First-principles data

1. gaseous (CH3)2NCH2CH2: ωB97M-V//ωB97X-D3(BJ) (remark: not checked against measurements) adiabatic ionization energy (the cation is rearranged) 4.66 eV
2. gaseous InCl(SMe), name: chloro(methanethiolato)indium: ωB97M-V//ωB97X-D3(BJ) (remark: not checked against measurements) adiabatic ionization energy 7.37 eV
3. gaseous OsO3F, name: fluorotrioxoosmium: CCSD(T)//ωB97X-D3(BJ) (remark: not checked against measurements) adiabatic ionization energy 9.34 eV, vertical electron affinity 2.14 eV, adiabatic electron affinity 3.30 eV, anion vertical detachment energy 3.94 eV
4. gaseous Se(SMe), name: (methanethiolato)selenium: ωB97M-V//ωB97X-D3(BJ) (remark: not checked against measurements) adiabatic ionization energy 8.50 eV